Computed values

At the PBEsol on r2SCAN+rVV10 geometries level, a free-standing (100) film of 6 cation layers cut from polar orthorhombic (Pca21) HfO2 (polar axis c, with 1 × (O added as a peroxide) on each face per 25 Å² cell) (remark: not checked against measurements; the bare film is only metastable) shows a surface peroxide formation energy E_f per extra O atom (bare slab reference, O2 reservoir, negative if favorable) of -0.065 eV.
At the one-shot HSE06 on r2SCAN+rVV10 orbitals and geometries level, a free-standing (010) film of 6 cation layers cut from polar orthorhombic (Pca21) Hf0.5Zr0.5O2 (polar axis c, Hf and Zr in alternate planes, with 2 HF taken up on each face per 27 Å² cell) (remark: not checked against measurements; the bare film is only metastable) shows a ΔE_ads per HF vs. the bare slab (exothermic if negative) of -2.211 eV.